| Crystal | Space group | Theory | Density of states within about 0.2 eV of the Fermi level [states/eV per atom] |
|---|---|---|---|
| orthorhombic Ba₂LiAuIn₄ | Amm2, #38 | r2SCAN meta-GGA | 0.453 |